DFT results

compound  space group  method  remark  highest Γ-point phonon frequency [cm-1]
K4HgAs2  R-3m  r²SCAN+rVV10  without LO-TO splitting  232
LiBaP  P-6m2  r²SCAN+rVV10  without LO-TO splitting  379